Formula & Space group & System & Method & Remark & Result \\
\hline
wurtzite AlN & P63mc & Sc on Al's site next to a vacancy of N, charge +2, spin 1/2, about Cs symmetry, nucleus: Al with 3 N at 1.82 to 1.84 Å, 3.43 Å from the atom with the most spin & DFT-HSE06 & - & quadrupole coupling eQVzz/h of ²⁷Al 25.8 MHz; field-gradient asymmetry η 0.11; net spin on the atom (in its Voronoi cell) 0.059 electrons; net s spin on the atom (in its PAW sphere) -0.001 electrons; net p spin on the atom (in its PAW sphere) 0.002 electrons; net d spin on the atom (in its PAW sphere) 0.003 electrons \\
corundum (Al$_{2}$O$_{3}$) & - & pair made of zinc replacing aluminum and chlorine replacing oxygen ($\mathrm{Zn_{Al}}$–$\mathrm{Cl_{O}}$), charge +1, spin 1/2, about C1 symmetry, nucleus: Al with 5 O at 1.78 to 2.03 Å and 1 Cl at 2.25 Å, 2.03 Å from the atom with the most spin & DD-PBE0 on HSE06 geometries & the sign means little, as η is near 1 & quadrupole coupling eQVzz/h of ²⁷Al 5.39 MHz \\
monoclinic HfO$_{2}$ & P2$_{1}$/c, monoclinic & pair made of titanium replacing hafnium and aluminum replacing hafnium ($\mathrm{Ti_{Hf}}$–$\mathrm{Al_{Hf}}$), charge 0, spin 1/2, about C1 symmetry, nucleus: Al with 6 O at 1.85 to 2.10 Å, part of the defect, 2.1 Å from the atom with the most spin & PBEsol on HSE06 geometries & a lower, rearranged state exists & quadrupole coupling eQVzz/h of ²⁷Al 5.56 MHz; net spin on the atom (in its Voronoi cell) -0.006 electrons \\
alpha-quartz SiO$_{2}$ & P3$_{2}$21, trigonal & pair made of interstitial sodium and aluminum replacing silicon ($\mathrm{Na_{i}}$–$\mathrm{Al_{Si}}$), charge +1, spin 1/2, about C1 symmetry, nucleus: Al with 4 O at 1.68 to 1.81 Å, part of the defect, 1.81 Å from the atom with the most spin & DFT-HSE06 & HSE06, which gave the structure, may spread the hole too far & quadrupole coupling eQVzz/h of ²⁷Al 13.0 MHz; field-gradient asymmetry η 0.77; net spin on the atom (in its Voronoi cell) -0.013 electrons; net s spin on the atom (in its PAW sphere) -0.003 electrons; net p spin on the atom (in its PAW sphere) -0.007 electrons; net d spin on the atom (in its PAW sphere) -0.003 electrons \\